First-principles data

tetragonal BaAg2Sb2 (P4/nmm) / r2SCAN+rVV10 / 400–700 nm absorption cross section per volume of a sphere in water in the small-particle limit 13 μm²/μm³ / 700–1350 nm absorption cross section per volume of a sphere in water in the small-particle limit 11 μm²/μm³
tetragonal Ti2NbAlC (P4/mmm) / r2SCAN meta-GGA / 400–700 nm absorption cross section per volume of a sphere in water in the small-particle limit 9.8 μm²/μm³ / 700–1350 nm absorption cross section per volume of a sphere in water in the small-particle limit 6.1 μm²/μm³
tetragonal RbCr4O8 (I4/m) / r2SCAN+U / 400–700 nm absorption cross section per volume of a sphere in water in the small-particle limit 4.9 μm²/μm³ / 700–1350 nm absorption cross section per volume of a sphere in water in the small-particle limit 14 μm²/μm³
tetragonal Rh5Zn (P4/mmm) / r2SCAN meta-GGA / 400–700 nm absorption cross section per volume of a sphere in water in the small-particle limit 7.9 μm²/μm³ / 700–1350 nm absorption cross section per volume of a sphere in water in the small-particle limit 1.9 μm²/μm³
monoclinic Sr3Al2Si4 (C2/m) / r2SCAN meta-GGA / 400–700 nm absorption cross section per volume of a sphere in water in the small-particle limit 15 μm²/μm³ / 700–1350 nm absorption cross section per volume of a sphere in water in the small-particle limit 13 μm²/μm³
rhombohedral Zr4P3S (R-3m) / r2SCAN meta-GGA / 400–700 nm absorption cross section per volume of a sphere in water in the small-particle limit 24 μm²/μm³ / 700–1350 nm absorption cross section per volume of a sphere in water in the small-particle limit 4.9 μm²/μm³
orthorhombic Ca3Sn4 (Immm) / r2SCAN meta-GGA / 400–700 nm absorption cross section per volume of a sphere in water in the small-particle limit 10 μm²/μm³ / 700–1350 nm absorption cross section per volume of a sphere in water in the small-particle limit 9.5 μm²/μm³
rhombohedral RhTi3S6 (R-3) / r2SCAN meta-GGA / 400–700 nm absorption cross section per volume of a sphere in water in the small-particle limit 17 μm²/μm³ / 700–1350 nm absorption cross section per volume of a sphere in water in the small-particle limit 9.2 μm²/μm³
tetragonal CaRhPdGa2 (I-4m2) / r2SCAN meta-GGA / 400–700 nm absorption cross section per volume of a sphere in water in the small-particle limit 23 μm²/μm³ / 700–1350 nm absorption cross section per volume of a sphere in water in the small-particle limit 5.9 μm²/μm³
hexagonal DyH3 / r2SCAN meta-GGA / 400–700 nm absorption cross section per volume of a sphere in water in the small-particle limit 3.8 μm²/μm³ / 700–1350 nm absorption cross section per volume of a sphere in water in the small-particle limit 0.01 μm²/μm³
trigonal Ti3N2 (P-3m1) / r2SCAN meta-GGA / 400–700 nm absorption cross section per volume of a sphere in water in the small-particle limit 18 μm²/μm³ / 700–1350 nm absorption cross section per volume of a sphere in water in the small-particle limit 4.6 μm²/μm³
orthorhombic Y5Rh6In (Immm) / r2SCAN meta-GGA / 400–700 nm absorption cross section per volume of a sphere in water in the small-particle limit 21 μm²/μm³ / 700–1350 nm absorption cross section per volume of a sphere in water in the small-particle limit 6.3 μm²/μm³